First-principles data

IrRhSn4 (space group P4/mmm); SCAN (remark: doubtful: it includes the strain energy of another functional's geometry); formation energy per atom -0.4 eV per atom
La2PdSn3 (space group Cm); vdW-DF3-opt1 (remark: doubtful: it includes the strain energy of another functional's geometry); formation energy per atom -0.8 eV per atom
CdHg2Be2O5 (space group R3m); r2SCAN+rVV10 (remark: doubtful: it includes the strain energy of another functional's geometry); formation energy per atom -1.3 eV per atom
HgPbS2 (space group P-4m2); DFT-LDA; formation energy per atom -0.3 eV per atom
YBiO4 (space group C2/c); DFT-LDA (remark: doubtful: it includes the strain energy of another functional's geometry); formation energy per atom -2.2 eV per atom
SbF3 (space group Cmcm); r²SCAN; formation energy per atom -2.4 eV per atom [experiment: SbF3 (orthorhombic, Ama2): formation enthalpy = -915.5 kJ/mol (298 K)]
MoVSe4 (space group P-6m2); r²SCAN (remark: doubtful: it includes the strain energy of another functional's geometry); formation energy per atom -0.8 eV per atom
WMoIrAl (space group F-43m); RPA@r2SCAN; formation energy per atom -0.3 eV per atom
Sn5C3 (space group I-42m); SCAN+rVV10; formation energy per atom 0.9 eV per atom
Ba4PBr5 (space group Immm); r²SCAN; formation energy per atom -2.3 eV per atom
SrCoF6 (space group R-3m); r2SCAN+rVV10; formation energy per atom -2.8 eV per atom
Hg3Se2Te (space group P3m1); optPBE-vdW; formation energy per atom -0.1 eV per atom
VMn3Ge2C2 (space group P3m1); GGA-PBEsol; formation energy per atom -0.3 eV per atom
ZrVI6 (space group P-31m); r²SCAN (remark: not the ground state; doubtful: it includes the strain energy of another functional's geometry); formation energy per atom -1.2 eV per atom
Ba4Zn2Bi3P (space group Cm); rSCAN (remark: doubtful: it includes the strain energy of another functional's geometry); formation energy per atom -0.9 eV per atom
caesium tin iodide (space group I4/mcm); MACE-MPA-0 (machine-learned potential); formation energy per atom -1.1 eV per atom